Simulation summary

We ran DFT (r2SCAN) on Ta2Nb10RhAu3 (Pmmm) and found that its spectral bandwidth of optical hyperbolicity is 0.00 eV, its CIELAB chroma is 0.6, its L* colour parameter is 84, its color coordinate a* is 0.00, its b* component in CIE L*a*b* color space is -1 and its plasma energy (minimum over polarisation directions) is 2.52 eV.

When Hf4Se (I-42d) is calculated with DFT (r2SCAN), the spectral bandwidth of optical hyperbolicity is 0.00 eV, the CIELAB chroma is 3, the L* colour parameter is 78, the color coordinate a* is 0.00, the b* component in CIE L*a*b* color space is 3 and the solar-weighted absorptance of a planar surface is 45 %.

We ran DFT (r2SCAN) on SrMg2Cu9 (P6_3/mmc) and found that its spectral bandwidth of optical hyperbolicity is 0.00 eV, its CIELAB chroma is 8, its L* colour parameter is 87, its color coordinate a* is 3, its b* component in CIE L*a*b* color space is 7 and its plasma energy (minimum over polarisation directions) is 3.90 eV.

When RhCuGa2 (Fm-3m) is calculated with DFT (r2SCAN), the spectral bandwidth of optical hyperbolicity is 0.00 eV, the CIELAB chroma is 3, the L* colour parameter is 69, the color coordinate a* is -1, the b* component in CIE L*a*b* color space is -3 and the plasma energy (minimum over polarisation directions) is 7.63 eV.